Computed values

TASK predicts that Br6PdS2 [P-1] (at 2 GPa) (remark: doubtful) has a harmonic average of the effective mass of holes over crystal directions of 0.789 m0.
MS1 predicts that TlHgF3 [Pm-3m] (remark: doubtful) has a harmonic average of the effective mass of holes over crystal directions of 0.830 m0.